When the cleavage of the Si–O bond in Si(OH)3-OH by aqueous HF (associative pathway, 4 additional explicit waters, etchant concentration 1 mol/L) is calculated with ωB97M-V/SMD//B3LYP-D4 (remark: this method missed its lab check), the Gibbs energy of the reactant complex relative to the separated reactants (25 °C) is 17.7 kJ/mol, the Gibbs energy of the first transition state relative to the separated reactants (Si-F forms, 25 °C) is 60.4 kJ/mol, the Gibbs energy of the first intermediate relative to the separated reactants (adduct, 25 °C) is 34.9 kJ/mol, the Gibbs energy of the second intermediate relative to the separated reactants (adduct, 25 °C) is 17.5 kJ/mol, the Gibbs energy of the third transition state relative to the separated reactants (Si-O breaks, 25 °C) is 22.4 kJ/mol and the Gibbs energy of the product complex relative to the separated reactants (25 °C) is -3.4 kJ/mol. We ran PBE0-D3(BJ)/SMD//B3LYP-D4 on the reaction SiH(SiH3)2-SiH3 + HF (Si-Si cleavage, aqueous, Si cluster model) (no additional explicit waters, 1 M etchant, direct pathway without adduct formation) (remark: this method missed its lab check) and found that its Gibbs energy of the reactant complex relative to the separated reactants (25 °C) is 16.5 kJ/mol, its Gibbs energy of the transition state relative to the separated reactants (Si-F forms, Si-Si breaks and H transfer, 25 °C) is 190.3 kJ/mol and its Gibbs energy of the product complex relative to the separated reactants (25 °C) is -44.3 kJ/mol.